Computed values

Crystal & Case & Functional & Remark & Result \\
\hline
bare Cu(111) & reaction MoOCl4 → MoOCl3* + Cl*, 0.88 nm² cell & r²SCAN+rVV10 & not checked against measurements & ΔE, separated reactants → adsorbed products -3.20 eV \\
CH2CH* + O* → CH2C* + OH* on Mo(110) & - & RPBE//rev-vdW-DF2 & not checked against measurements & surface reaction energy ΔE, each adsorbate in its own cell 0.90 eV \\
clean ruthenium (0001) surface & reaction [C5H7O2]* + HfCp2Cl2 → Cl* + [C5H7O2]Hf(C5H5)2Cl* (HfCp2Cl2 = dichlorobis(cyclopentadienyl)hafnium) at a full inhibitor layer of acetylacetone (enol) (bound by Hacac → C5H7O2* + ½ H2; 2.5 per nm²), 1.57 nm² of surface per supercell & rev-vdW-DF2//r²SCAN+rVV10 & not checked against measurements & ΔE, separated reactants → adsorbed products -1.05 eV \\
C2H5* + O* → C2H4* + OH* on Rh(111) & - & rev-vdW-DF2 & not checked against measurements & surface reaction energy ΔE, each adsorbate in its own cell -0.08 eV \\
amorphous SiO2 with 4.1 OH per nm² & reaction C4H11O3Si* + H* → Si(nBu)(OH)3 at a full inhibitor layer of butyltrihydroxysilane (bound by Si(nBu)(OH)3 + H* → SiC4H11O2* + H2O; 2.8 per nm²), 1.45 nm² cell & HSE06-D3(BJ)//r²SCAN+rVV10 & r2SCAN+rVV10 missed its lab check on layers' densities and losses; one patch of a glass that a learned potential made; the slab has a lower form & reaction energy before product desorption 1.68 eV; reaction energy after desorption of the gaseous product 3.12 eV; by-product desorption energy 1.45 eV \\
otherwise uncovered silicon (001) surface with 2×1 periodicity & reaction PH2* → PH* + H* (decomposition of an adsorbed fragment; the group's H moves to a surface Si atom that is two bonds from its site, and its P atom bonds to a surface Si atom that is two bonds from its site) at the two atoms of one dimer (Ge-PH2 and Ge-H), slab model with a 2.36 nm² lateral cell & rev-vdW-DF2//r²SCAN+rVV10 & not checked against measurements; a bare dimer is flat rather than buckled in some state & energy of the products relative to the reactants -0.19 eV; reaction energy for forming the product at the most favorable site found -0.61 eV \\
Rh–ligand bond breaking in Rh(CH3C(CH2)CH3)(CO)2* to produce Rh(CO)2* + CH3C(CH2)CH3* on the Al/Rh-terminated RhAl(110) slab & - & optB88-vdW//rev-vdW-DF2 & this method puts whole depositions too far uphill & surface reaction energy ΔE, each adsorbate in its own cell 0.24 eV \\
scission of surface-bound COOH into surface-bound CO and OH on Ir(211) & - & r²SCAN+rVV10//rev-vdW-DF2 & not checked against measurements & surface reaction energy ΔE, each adsorbate in its own cell -1.12 eV \\
CH3CCH(a) → CH3C(a) + CH(a) at the Si-terminated Mo3Si(110) surface & - & optB88-vdW//rev-vdW-DF2 & not checked against measurements & surface reaction energy ΔE, each adsorbate in its own cell 0.49 eV \\
a-HfO2 (6.7 OH/nm²) & reaction O-H* + Hf(NMe2)4 → O-Hf(NMe2)3* + HNMe2 (Hf(NMe2)4 = tetrakis(dimethylamido)hafnium) at a full inhibitor layer of butylphosphonic acid (bound by BuPO3H2 + OH* → PC4H10O3* + H2O; 3.3 per nm²), less one molecule per cell,, 1.19 nm² of surface per supercell & r²SCAN+rVV10 & not checked against measurements; one patch of a glass that a learned potential made; other bonds change too & ΔE, separated reactants → adsorbed products -2.85 eV; overall reaction energy, separated reactants to separated products -2.60 eV \\
the reaction Ti(CH2)(CH3)* → Ti(CH3)* + CH2* on Si-terminated C49-TiSi2(021) (axes a < c < b) & - & optB88-vdW//rev-vdW-DF2 & this method puts whole depositions too far uphill & surface reaction energy ΔE, each adsorbate in its own cell 0.02 eV \\
acetylacetonate ligand transfer to the Al/Sc-terminated Al3Sc(111) surface (Al(C2H5)2(acac)* → Al(C2H5)2* + acac*) & acac: acetylacetonate & optB88-vdW//rev-vdW-DF2 & this method puts whole depositions too far uphill & surface reaction energy ΔE, each adsorbate in its own cell -0.13 eV \\